According to HSE06, LiPd5As (P4/mmm) (remark: doubtful) has a DOS near EF (about ±0.2 eV) of 0.200 states/eV per atom.
According to HSE12s, TiNiAg (I4mm) has a DOS near EF (about ±0.2 eV) of 0.280 states/eV per atom and an average electron speed at the Fermi level of 5.540 10⁵ m/s.
At the LDA (VWN) level, Hf6Nb2CrIn3 (Cmmm) shows a DOS near EF (about ±0.4 eV) of 0.909 states/eV per atom.
According to PBEsol, Heusler Co2FeIn (Fm-3m) has a magnetization M of 1.27 μB per atom.
At the r2SCAN+D3(BJ) level, bismuthinite (Bi2S3) ((100) plane strained biaxially by -0.75%) shows a d_max from S to its first coordination shell of 2.973 Å and a strain perpendicular to the (100) plane of 0.709 %.
At the rSCAN level, NaLi2LaSb2 (P-3m1) shows a formation energy from the elements of -1.00 eV atom⁻¹.
According to AM05, Rb2AuBr3Cl (Amm2) has a DOS near EF (about ±0.4 eV) of 0.332 states/eV per atom.
At the PBEsol level, Ca4AuCu (I422) ((001) plane strained biaxially by -1%) (remark: without LO-TO splitting) shows a highest phonon wavenumber at q = 0 (without LO–TO splitting) of 199 cm⁻¹.
According to PBEsol, Ta3CuAl2 (Pm) has a ρ_calc of 11.31 g/cm3, a mean nearest-neighbour (NN) spacing of 2.722 Å, an a of 4.910 Å, a lattice parameter b of 2.874 Å, a unit cell dimension c of 6.876 Å and an interaxial angle β in the conventional cell of 92.21 deg.
At the r²SCAN level, GePb5C2 (P3m1) (remark: without LO-TO splitting) shows a highest phonon wavenumber at q = 0 (without LO–TO splitting) of 702 cm⁻¹.
At the PBEsol level, Mo2Ru3RhSi2 (I4mm) shows a vt (polycrystal) of 3.864 km/s and an elastic Debye temperature θD of 541.0 K.
At the HSE06 level, Ga3BSb4 (P-4m2) shows a calculated energy band gap of 0.45 eV.
At the r²SCAN level, SrCd2O3 (Cmmm) (on the lattice of SrCu2O3) (remark: without LO-TO splitting) shows a highest phonon wavenumber at q = 0 (without LO–TO splitting) of 839 cm⁻¹.
At the LAK level, HfIn5 (Cmmm) shows a DOS near EF (about ±0.2 eV) of 0.447 states/eV per atom.
According to LDA, half-Heusler NbFeBi has an electron effective mass m* of 0.32 mₑ.
According to SevenNet-0 (machine-learned potential), In2Al4P5As (P3m1) has a V/N of 23.0 A^3/atom.